First-principles data

* a-InGaZnO₄ (cooling rate 270 K/ps), O atom (bonded to 2 Ga and 1 Zn; 3.69 Å from the defect) at interstitial H (charge +1; as a hydroxyl; nearest metals Ga at 2.6 Å, Zn at 2.7 Å, In at 2.7 Å, In at 3.0 Å and In at 3.0 Å): r²SCAN (remark: such values missed their lab check; a learned potential made the glass; includes a lasting rearrangement of the glass) quadrupole coupling C_Q of ¹⁷O 4.58 MHz, field-gradient asymmetry η 0.39
* aqueous acid attack by H₃O⁺ on cluster-modeled InAs (InCl₂(H₂O)-AsH₂) with hydrolytic In-As bond rupture, reactants plus 3 explicit H2O, etchant conc. 1 M, hydrolysis route: r²SCAN-D4/SMD//B3LYP-D4 (remark: this method missed its lab check; the vibrations don't confirm a saddle; includes the metal's uptake of water; the metal may hold too few waters) Gibbs energy of the second transition state relative to the separated reactants (In-As breaks, 25 °C) 41.2 kJ/mol
* β-Si₃N₄(0001) with 6.0 NH₂/nm² and 6.0 NH/nm², band of the N-H stretch of hydrogen-bonded NH bonded to Hf and Si (one mode per cell) at the reacting site after the step N-H* + Hf(MeCp)2Me(OMe) → N-Hf(MeCp)2(OMe)* + CH4, 1.5 nm² surface cell: GGA-PBEsol (remark: not checked against measurements; the product may have lower forms) infrared intensity (per cell, field normal to the surface) 79 km/mol
* an isolated pair of neutral Mn and Y atoms, lowest electronic state found, head-on collision, by centre-of-mass energy: scalar-relativistic r²SCAN (remark: not checked against measurements) distance of closest approach (at 1 eV) 1.772 Å, distance of closest approach (at 3 eV) 1.627 Å, distance of closest approach (at 10 eV) 1.442 Å, distance of closest approach (at 30 eV) 1.241 Å, distance of closest approach (at 100 eV) 1.005 Å, distance of closest approach (at 300 eV) 0.800 Å
* reaction RuO(Cp)* → Ru(Cp)* + O* on Ru(10-11): rev-vdW-DF2 (remark: this method missed its lab check) activation barrier from the adsorbed reactant 0.15 eV
* amorphous SiO₂ with 4.1 OH groups/nm², B atom (bonded to 3 Cl, and to O of the surface) of intact adsorbed BCl3, adsorbate coverage of 0.69 per nm²: HSE06 ΔSCF on r²SCAN+rVV10 geometries (remark: its lab check passed, but had no case like this; one small patch, and a learned potential made the glass; the surface is metastable, as it has a lower form) core-level B 1s binding energy (from the vacuum level of the adsorbate-free surface, calibrated to one measured line) 199.04 eV
* fluorinated (1̄11) surface of monoclinic HfO₂ with 18.3 F atoms per nm², surface Hf atom (bonded to 3 O and 4 F, and to O of the adsorbate; 2.1 Å below the adsorbate-free surface's top heavy atom) beside intact adsorbed iPrOH, adsorbate coverage of 0.76 per nm²: r²SCAN on r²SCAN+rVV10 geometries (remark: the surface is metastable, as it has a lower form; a bond of the surface opens) Bader charge of Hf (ground state) 2.73 e, Bader charge of Hf (with the core hole, counting its charge) 2.90 e
* HfO₂:Er (Pca2₁, 18.8% cation-site substitution, 4.69% of O sites vacant for charge balance), fully relaxed, single Hf₂₆Er₆O₆₁ SQS: r²SCAN (remark: not checked against measurements; the polar phase is strongly distorted; 4f levels left out) theoretical band gap (counting any defect levels) 4.5 eV
* polar orthorhombic (Pca2_1) ZrO₂, Mo on 12.5% of cation sites, compensating cation vacancies on 6.25% of cation sites, zero pressure, single Zr₂₆Mo₄O₆₄ SQS realization, lowest switching path found with all atoms free to move independently, 32 f.u.: HSE06 on r²SCAN+rVV10 geometries (remark: not checked against measurements) switching barrier 3.9 meV per formula unit
* gas-phase reaction V(CF3)Cl3 → VCl3 + CF3: a collision-limit estimate on ωB97M-V//PBE0-D3(BJ) (remark: not checked against measurements; unsure, as CCSD(T) disagrees) log10 of an upper bound on the high-pressure rate constant in s⁻¹ (200 °C) 3.1, log10 of an upper bound on the high-pressure rate constant in s⁻¹ (300 °C) 5.9, log10 of an upper bound on the high-pressure rate constant in s⁻¹ (400 °C) 7.8
* diamond cubic Si (Fd-3m), interstitial Nb, charge +1, spin 1, about C3v symmetry, nucleus: Nb with 10 Si at 2.44 to 2.81 Å, part of the defect and with the most spin: DD-PBE0 on HSE06 geometries (remark: transition-metal guests' couplings missed their lab check; sensitive to the k-mesh; the orbital term is left out, and may be large) axial ⁹³Nb hyperfine coupling b (A∥ = a + 2b) -15.7 MHz
* isolated W adatom at a close-packed step of the W(110) surface: transition-state theory on PBEsol with r²SCAN+rVV10's prefactor (remark: the same calculation in r2SCAN+rVV10 missed its lab check on barriers) rate per path of hopping on the terrace (25 °C) 3.1e-05 s⁻¹, rate per path of hopping on the terrace (100 °C) 0.071 s⁻¹, rate per path of hopping on the terrace (250 °C) 470 s⁻¹, rate per path of hopping on the terrace (400 °C) 62000 s⁻¹
* La3Pt4Zn4 (Immm), r2SCAN structure, axes a < b < c: HSE06 + Boltzmann transport with a constant mean free path (remark: the same calculation in r2SCAN missed its lab check; the mean Hall coefficient's sign depends on the scattering that is assumed; so anisotropic that a polycrystal's value can lie far from the mean) ordinary weak-field Hall coefficient at 295 K (negative if electron-like) (field along a) 2.72 ×10⁻¹⁰ m³/C, ordinary weak-field Hall coefficient at 295 K (negative if electron-like) (field along b) -1.39 ×10⁻¹⁰ m³/C, ordinary weak-field Hall coefficient at 295 K (negative if electron-like) (field along c) -2.01 ×10⁻¹⁰ m³/C, ordinary weak-field Hall coefficient at 295 K (negative if electron-like) (averaged over directions) -0.225 ×10⁻¹⁰ m³/C
* Mn substituting for Sc at the Σ5 (310)[001] symmetric tilt grain boundary in L12 Al3Sc, 1.89 solute atoms per nm²: PBEsol + Landauer transport (remark: the same calculation in r2SCAN missed its lab check on pure metals' clean boundaries; what a magnetic solute adds depends strongly on the functional; may not be converged) specific resistance of one spin channel alone (spin up) 4.36 fΩ m², specific resistance of one spin channel alone (spin down) 3.92 fΩ m²
* 4H-silicon carbide (P6₃mc), Ge–H defect pair (Ge_{Si}–Hᵢ), 4H polytype, charge +1, Cs symmetry, atom: the defect's H, with 1 C and 1 Si as neighbours: r²SCAN on-site force constant (stiffest axis, with all other atoms held) 25.8 eV/Å², on-site force constant (middle axis, with all other atoms held) 3.36 eV/Å², on-site force constant (softest axis, with all other atoms held) 0.99 eV/Å², harmonic zero-point energy with H less that with D 71 meV
* O-covered Mo(110) (0.50 ML, threefold sites, 2×1), C atom (in C4H10AlO; bonded to 3 H and Al) of reacted AlMe2(OiPr) (split into C4H10AlO (on Mo and O) and CH3 (on Mo)), adsorbate coverage of 0.89 per nm²: PBEsol ΔSCF on r²SCAN+rVV10 geometries (remark: not checked against measurements; other products may be lower; the hole is probably overscreened in this small cell) core-level C 1s binding-energy shift (relative to C bonded to 3 H and Al in gaseous AlMe2(OiPr), after adding the adsorbate-free surface's work function) -0.11 eV
* amorphous indium gallium zinc oxide with an atomic ratio of In:Ga:Zn = 1:3:6, O atom (neighbours Zn at 1.97 Å (which has 4 O), Zn at 2.00 Å (4 O), In at 2.03 Å (5 O); 2.81 Å from the defect) at an O vacancy (charge 0; the missing O was bonded to 1 In, 2 Ga and 1 Zn; nearest metals Ga at 1.6 Å, Ga at 1.7 Å, Zn at 1.8 Å, In at 2.8 Å and Ga at 3.2 Å): r²SCAN with half a core hole (remark: such values missed their lab check; a learned potential made the glass) shift of the onset of the O K-edge absorption (relative to the same atom without the defect) -0.37 eV, shift of the centroid of the O K-edge absorption (relative to the same atom without the defect) -0.34 eV